| Compound | Space group | System | Theory | Remark | Vacuum work function [eV] | experiment |
|---|---|---|---|---|---|---|
| omega-phase hafnium metal | - | (0001) slab, film thickness 13.1 Å | revPBE | - | 3.12 | Hf (P63/mmc): work function 3.9 eV (commercially pure, 0.2-3% Zr) |
| Sb4Se3Te3 | - | Cl substituting for Te (site 3 of 3) in a sheet, 1 in 6 | LDA | doubtful | 4.39 | - |
| 1T-titanium(IV) selenide | P-3m1 | 2D sheet, 2 monolayers | LDA | - | 5.62 | - |
| T′-neodymium copper oxide | - | (1 0 0) slab, film thickness 3.9 Å | PBE | - | 4.12 | - |
| TiVO4 | Pmn21 | (100) surface, 8.7 Å film | PBE | - | 4.48 | - |
| LiFeI₄ | C2/m | 2D sheet, 1L | rev-vdW-DF2 | - | 5.93 | - |
| TiCrC₂ | R-3m | (11-20) slab, film thickness 8.8 Å | PBE | doubtful | 4.32 | - |
| HfSnS₂Se₂ | Pm | 2D sheet, 1L | rev-vdW-DF2 | doubtful | 6.27 | - |